Relaxed structures from a DFT study of interstitial H near the interface of SiO2 on Si(001) (model 2)

They can include metastable forms and reference structures, such as a clean host or a free molecule. Learned potentials proposed many of the starting structures, and made any amorphous part.

A periodic cell (H13O168Si334, charge -1), relaxed in HSE06:
515
Lattice="12.1738 12.1738 0 -12.1738 12.1738 0 0.0833 -0.0539 29.9199" pbc="T T T"
H -0.068 8.159 0.067
H -0.073 20.337 0.074
Si -3.122 6.939 0.224
Si -3.125 19.114 0.227
Si -5.147 10.744 0.547
Si 7.019 10.738 0.556
Si 4.107 5.259 0.682
O -4.33 7.926 0.685
O 7.837 7.918 0.697
Si 4.108 17.424 0.694
Si -11.236 12.569 0.822
Si 0.933 12.574 0.836
O -3.568 17.737 0.946
O -3.573 5.569 0.953
Si -2.124 3.003 1.105
O 3.903 6.808 1.087
Si -1.024 7.745 1.107
Si -2.121 15.18 1.112
O 3.897 18.974 1.093
Si -1.027 19.92 1.113
Si 0.01 4.093 1.233
O -10.125 11.422 1.168
O 2.048 11.428 1.173
H -8.644 13.4 1.17
H 3.528 13.397 1.179
Si -7.257 13.93 1.245
Si 0.013 16.269 1.246
Si -1.262 11.634 1.282
Si 10.913 11.632 1.274
Si 4.915 13.926 1.254
O 2.994 9.104 1.906
O 2.994 21.274 1.908
Si -4.856 8.844 1.956
Si 7.314 8.841 1.966
Si -6.015 12.224 2.226
Si 6.154 12.219 2.234
Si 1.134 2.331 2.296
Si -3.436 4.588 2.255
Si 1.132 14.507 2.309
Si -3.435 16.765 2.257
Si 3.551 7.657 2.434
Si -7.429 15.937 2.377
Si 4.744 15.93 2.39
Si 3.551 19.829 2.439
Si -0.123 6.064 2.479
Si -1.176 9.646 2.484
Si -9.654 10.562 2.474
Si 2.519 10.564 2.476
Si -2.246 13.32 2.5
Si 9.929 13.316 2.493
Si -0.124 18.243 2.487
Si -1.177 21.823 2.485
Si -6.576 8.011 3.525
Si 5.592 8.009 3.532
Si -3.139 9.191 3.635
Si 9.034 9.19 3.638
Si -7.811 11.5 3.623
Si 4.359 11.496 3.634
Si 7.94 12.829 3.647
Si -5.433 16.45 3.55
Si 6.744 16.444 3.552
Si 2.96 3.007 3.678
Si 1.798 6.679 3.709
Si -4.237 12.836 3.65
Si 2.959 15.177 3.692
Si 1.798 18.853 3.718
Si -1.897 5.457 3.838
Si 0.64 10.22 3.843
Si -1.899 17.635 3.842
Si 0.642 22.394 3.842
Si -0.518 1.811 3.879
Si -0.522 13.987 3.889
Si -6.033 6.129 4.904
Si 6.139 6.13 4.91
Si 2.401 4.841 5.049
Si -7.223 9.725 5.028
Si 4.945 9.719 5.038
Si -3.673 10.998 5.031
Si 8.498 10.994 5.033
Si -8.485 13.346 4.976
Si 3.683 13.339 4.988
Si 7.319 14.646 4.996
Si -4.859 14.656 5.001
Si -2.529 7.353 5.054
Si 0.054 12.106 5.141
Si 2.396 17.012 5.059
Si -2.531 19.528 5.06
Si 0.056 24.281 5.137
Si -1.191 3.652 5.165
Si 1.23 8.428 5.179
Si -1.196 15.831 5.171
Si 1.23 20.606 5.184
Si 4.298 5.483 6.313
Si 4.302 17.655 6.307
Si -4.31 6.707 6.412
Si -0.666 7.89 6.441
Si -9.056 9.103 6.409
Si 3.109 9.095 6.417
Si -5.462 10.373 6.416
Si 6.713 10.359 6.421
Si -1.831 11.545 6.417
Si 10.345 11.537 6.412
Si -10.267 12.745 6.416
Si 1.899 12.738 6.43
Si -6.68 14.013 6.356
Si 5.501 13.998 6.352
Si -3.057 15.213 6.437
Si 9.121 15.202 6.429
Si -4.311 18.879 6.419
Si -0.666 20.061 6.443
Si 0.63 4.279 6.484
Si 0.623 16.448 6.496
Si -6.067 12.203 7.747
Si 6.104 12.185 7.749
Si -7.278 15.844 7.722
Si 4.902 15.831 7.704
Si 3.696 19.45 7.741
Si 1.27 2.411 7.763
Si -3.661 4.873 7.76
Si -0.018 6.093 7.82
Si 3.691 7.272 7.754
Si -4.887 8.54 7.768
Si 7.289 8.531 7.782
Si -1.226 9.732 7.789
Si -9.672 10.934 7.775
Si 2.492 10.921 7.786
Si -2.428 13.376 7.77
Si 9.746 13.364 7.766
Si 1.255 14.576 7.779
Si -3.662 17.052 7.778
Si -0.023 18.265 7.827
Si -1.228 21.901 7.789
Si -0.571 1.792 9.096
Si 3.082 3.051 9.117
Si -1.845 5.466 9.148
Si 1.844 6.717 9.128
Si -6.697 7.925 9.13
Si 5.474 7.914 9.143
Si -3.063 9.135 9.125
Si 9.119 9.115 9.138
Si 0.629 10.337 9.124
Si -7.867 11.594 9.129
Si 4.305 11.564 9.132
Si 7.931 12.747 9.119
Si -4.246 12.78 9.123
Si -0.59 13.968 9.129
Si 3.094 15.206 9.096
Si -5.477 16.434 9.137
Si 6.703 16.421 9.117
Si 1.853 18.892 9.112
Si 0.639 22.511 9.102
Si -1.845 17.642 9.169
Si -1.219 3.603 10.448
Si 2.481 17.042 10.424
Si 2.459 4.88 10.466
Si -6.055 6.1 10.46
Si 6.114 6.106 10.494
Si -2.447 7.325 10.474
Si 1.237 8.537 10.513
Si 4.887 9.749 10.505
Si -7.287 9.77 10.483
Si 8.535 10.937 10.504
Si -3.639 10.965 10.49
Si 0.022 12.145 10.508
Si -12.132 12.152 10.474
Si -8.479 13.408 10.503
Si 3.677 13.378 10.486
Si -4.867 14.587 10.486
Si 7.299 14.56 10.458
Si -1.224 15.787 10.484
Si -2.434 19.493 10.511
Si 1.245 20.715 10.49
Si 0.652 16.427 11.749
Si 0.605 4.258 11.777
Si 4.288 5.49 11.834
Si -4.252 6.733 11.842
Si -0.64 7.955 11.835
Si -9.111 9.193 11.849
Si -5.468 10.388 11.839
Si 10.401 11.518 11.832
Si -10.302 12.751 11.848
Si 9.132 15.133 11.796
Si 4.301 17.653 11.796
Si -0.594 20.119 11.845
Si 3.057 9.179 11.877
Si 6.714 10.331 11.872
Si -1.811 11.534 11.872
Si 1.862 12.748 11.864
Si -6.668 14.007 11.896
Si 5.497 13.955 11.857
Si -3.06 15.184 11.854
Si -4.253 18.904 11.878
Si 1.246 2.439 13.115
Si -3.666 4.817 13.071
Si -0.072 6.083 13.1
Si 1.268 14.629 13.122
Si 0.008 18.23 13.081
Si 3.722 19.511 13.109
Si 3.709 7.336 13.167
Si -4.807 8.611 13.198
Si -2.446 13.348 13.219
Si 9.723 13.304 13.18
Si 4.922 15.826 13.155
Si -7.219 15.88 13.229
Si -3.647 17.045 13.17
Si 7.393 8.577 13.275
Si -1.2 9.742 13.303
Si 2.424 10.95 13.328
Si -9.716 10.964 13.317
Si -6.119 12.15 13.265
Si 6.034 12.111 13.251
Si -1.155 21.929 13.279
Si 1.765 6.765 14.344
Si 1.847 18.92 14.341
Si -0.577 1.79 14.435
Si -1.815 17.679 14.443
Si 3.082 3.033 14.461
Si -1.906 5.414 14.451
Si -6.629 7.957 14.485
Si -0.557 14.024 14.451
Si 3.103 15.216 14.479
Si 6.76 16.413 14.512
Si 5.537 7.941 14.565
Si -4.289 12.729 14.601
Si 7.888 12.658 14.562
Si -3.036 9.183 14.687
Si 0.585 10.373 14.742
Si -7.889 11.504 14.733
Si 4.248 11.503 14.729
Si -5.407 16.535 14.655
Si -2.918 21.281 14.676
Si 0.648 22.532 14.729
Si 2.358 4.93 15.608
Si 2.575 17.162 15.658
Si -1.275 3.56 15.776
Si -5.799 6.188 15.775
Si -2.777 7.117 15.834
Si 7.38 14.563 15.829
Si -1.176 15.843 15.77
Si 1.101 8.371 15.944
Si -8.517 13.461 15.933
Si 3.658 13.456 15.944
Si -4.771 14.637 15.886
Si -2.546 19.313 15.886
Si 1.314 20.567 15.931
Si -0.018 0.137 15.992
Si 6.038 6.178 16.037
Si -0.013 12.352 15.99
Si -7.251 9.577 16.095
Si 4.809 9.578 16.09
Si 8.508 10.922 16.076
Si -3.661 11.016 16.143
O -4.298 6.652 16.405
Si 0.514 4.454 16.934
Si 0.642 16.734 16.948
Si 3.895 5.997 16.972
Si 4.275 18.182 16.989
Si -0.529 19.563 16.985
Si -0.724 7.287 17.102
Si 10.094 12.376 17.208
Si -2.048 12.48 17.22
Si 5.565 14.086 17.192
Si -6.646 14.185 17.188
Si 9.307 14.696 17.176
Si -2.794 14.818 17.175
Si 3.307 20.393 17.248
Si 3.118 8.248 17.273
Si -10.39 13.115 17.322
Si 1.782 13.137 17.325
O -5.217 18.761 17.359
Si 6.747 9.898 17.451
Si -5.399 10.011 17.53
O -0.1 5.85 17.563
O 0.076 18.142 17.58
O -6.953 15.558 17.999
O 5.331 15.419 18.098
H -10.018 11.997 18.223
H 2.148 12.024 18.236
O 6.031 12.9 18.198
O -6.254 13.074 18.299
O -0.839 20.433 18.331
Si 1.434 3.024 18.506
Si 7.267 7.759 18.457
O -0.871 8.065 18.512
Si 1.467 15.234 18.5
O -3.1 3.272 18.643
O -3.012 15.555 18.65
Si 4.191 4.444 18.66
Si 4.314 16.546 18.661
O 2.948 8.52 18.892
O 3.034 20.668 18.852
Si 6.04 11.498 19
Si -6.176 11.637 19.015
O 2.916 15.8 19.012
O 2.847 3.625 19.089
O -2.26 10.163 19.146
O -3.395 19.899 19.102
O 9.77 10.114 19.226
Si -4.911 8.44 19.349
O -3.37 7.866 19.418
Si 10.442 11.575 19.374
Si -1.675 11.654 19.367
Si -2.024 20.735 19.363
O -5.954 7.188 19.511
Si -1.952 8.64 19.535
O -7.647 11.315 19.623
O 4.548 11.302 19.618
O 6.243 7.423 19.692
O 0.412 2.948 19.762
O -0.11 11.662 19.836
O 0.514 15.156 19.812
O -0.159 23.773 19.83
O 4.932 5.048 19.96
O 4.926 17.105 20.049
O 7.077 11.595 20.246
Si 8.847 15.318 20.244
Si -3.245 15.401 20.245
O -5.127 11.737 20.25
Si 2.901 20.461 20.45
Si 2.901 8.313 20.498
O 7.839 14.094 20.545
O -4.254 14.173 20.51
Si 5.377 6.442 20.648
H -5.109 9.263 20.563
O -2.526 12.245 20.615
O 9.637 12.246 20.613
Si 5.363 18.541 20.633
O -9.881 12.142 20.758
O 2.334 12.164 20.783
O 1.378 20.069 20.836
O -1.341 20.578 20.816
O 1.4 7.908 20.942
O -1.909 2.858 20.957
O -3.981 4.45 20.955
O 4.004 7.235 21.011
O -1.237 8.636 20.973
Si -8.554 11.219 20.951
Si 3.659 11.235 20.959
Si 8.104 12.57 21.016
Si -4.043 12.654 21.007
O -1.832 15.087 20.958
O -3.925 16.679 20.982
O 4.012 19.384 20.973
Si -11.46 12.062 21.124
Si 0.756 12.081 21.149
Si -0.322 2.733 21.171
O -8.968 9.685 21.189
O 3.224 9.712 21.22
Si -0.251 14.927 21.203
Si -0.054 19.997 21.595
O 0.149 1.284 21.701
Si -0.012 7.894 21.722
O 0.181 13.466 21.731
O -0.48 6.354 21.817
H 7.545 9.277 21.789
O -0.414 18.437 21.763
O -5.877 5.998 21.917
O -5.901 18.144 21.925
O -7.674 11.681 22.217
O 4.546 11.7 22.22
O 0.079 3.82 22.283
O 0.628 10.967 22.286
Si 7.31 16.949 22.286
Si -4.856 16.955 22.293
O 0.607 23.143 22.279
H 7.731 8.849 22.369
O 0.147 15.96 22.365
H 7.934 12.413 22.462
H -4.21 12.514 22.455
O -5.602 15.575 22.737
O 6.541 15.596 22.755
Si -0.191 5.254 22.947
Si -0.162 17.415 22.965
O 0.002 20.77 23.032
O 0.079 8.623 23.176
Si 0.007 22.319 23.504
O -3.938 5.199 23.556
Si 0.031 10.199 23.553
O -3.959 17.386 23.582
O 1.127 5.737 23.723
O -7.213 13.711 23.729
O 4.956 13.727 23.747
O -1.474 10.747 23.802
O 10.688 10.708 23.798
Si -7.602 12.149 23.752
Si 4.592 12.162 23.759
O 1.125 17.95 23.758
O -1.381 5.277 24.023
O -1.39 17.463 23.999
Si -6.087 14.8 24.074
Si 6.086 14.809 24.093
O -9.05 11.88 24.419
O 3.143 11.895 24.422
Si -2.777 4.777 24.608
O -6.482 11.362 24.595
O 5.706 11.38 24.613
Si -2.777 16.966 24.61
O -2.648 3.167 24.745
O -3.983 10.626 24.779
O 8.193 10.611 24.806
O -4.87 14.037 24.839
O 7.311 14.032 24.83
O -2.654 15.355 24.751
O 0.968 22.546 24.799
O 0.96 10.478 24.856
O 3.207 5.225 25.038
O 5.588 6.341 24.966
O -5.857 8.858 24.972
O 6.299 8.865 24.975
Si -2.467 11.095 25.029
Si 9.712 11.076 25.03
O -6.744 15.899 25.047
O 5.593 18.51 24.976
O 5.446 15.898 25.087
O 3.213 17.396 25.05
Si 1.622 5.389 25.202
O -2.543 12.711 25.223
O 9.638 12.695 25.212
Si 1.63 17.577 25.225
Si -5.465 10.377 25.346
Si 6.705 10.378 25.362
Si -3.366 14.09 25.45
Si 8.814 14.074 25.442
Si 4.719 5.084 25.493
Si -9.826 10.923 25.454
Si 2.371 10.97 25.486
Si 4.723 17.258 25.515
O 0.962 3.966 25.647
O 0.955 16.157 25.658
Si -6.146 7.585 25.902
Si 6.019 7.586 25.898
O -8.881 9.684 25.888
O 3.29 9.705 25.899
O -3.015 5.455 26.064
O -2.998 17.649 26.068
O 1.236 6.616 26.192
O -1.885 10.193 26.235
O 10.303 10.182 26.238
O 1.257 18.799 26.223
O -9.287 14.573 26.576
O 2.892 14.615 26.573
O 7.344 7.235 26.748
Si 1.367 2.893 26.797
O -4.824 7.229 26.756
O -10.109 11.71 26.832
Si 1.366 15.082 26.803
O 0.423 1.554 26.857
O -7.342 7.895 26.941
O 4.82 7.889 26.935
O 2.12 11.758 26.87
O 0.432 13.736 26.86
O -5.531 10.548 26.974
O 6.632 10.54 26.989
O -3.417 14.384 27.035
O 8.758 14.368 27.028
O 4.725 5.129 27.109
O 4.724 17.314 27.13
H -8.56 14.806 27.159
H 3.609 14.803 27.184
Si -3.918 6.007 27.288
Si -8.462 8.989 27.294
Si 3.704 8.985 27.294
Si -3.916 18.193 27.284
O -0.181 8.501 27.499
O -0.172 20.678 27.523
Si 1.06 7.424 27.584
Si -1.064 9.877 27.577
Si 1.074 19.606 27.612
Si -1.07 22.044 27.592
Si -11.298 12.385 27.677
Si 0.89 12.398 27.686
O -4.881 16.973 27.763
O 7.29 16.965 27.774
O 2.396 8.283 27.927
O -0.178 11.203 27.861
O 2.409 20.47 27.947
O -0.206 23.381 27.888
O -6.755 15.077 28.096
O 5.406 15.074 28.106
O 1.174 3.68 28.177
O 1.163 15.862 28.187
Si -6.414 16.666 28.154
Si 5.757 16.663 28.168
O -7.767 10.043 28.32
O 4.399 10.027 28.334
O 5.464 12.449 28.302
O -6.695 12.456 28.289
Si -6.355 10.86 28.361
Si 5.806 10.852 28.375
O -3.045 6.568 28.537
O -2.883 12.332 28.53
O 9.276 12.32 28.53
Si 8.858 13.882 28.548
O -3.051 18.756 28.538
Si -3.309 13.891 28.553
O 0.89 6.269 28.725
O -2.179 9.791 28.771
O 0.906 18.452 28.752
O -2.197 21.952 28.775
Si -6.326 13.835 29.058
Si 5.839 13.83 29.064
O -10.885 12.875 29.168
O 1.272 12.889 29.183
Si 1.297 4.793 29.316
O -4.734 13.973 29.302
O 7.433 13.971 29.295
Si 1.302 16.968 29.331
O -2.331 2.647 29.418
O -2.326 14.83 29.424
Si -2.782 11.093 29.605
Si 9.381 11.085 29.609
O -6.703 17.293 29.603
O 5.476 17.284 29.622
O 2.856 4.763 29.799
O 2.863 16.921 29.806
